KIn2O3 (I4/mmm, No. 139)
functional: r²SCAN
static permittivity behind the polarons: 9.7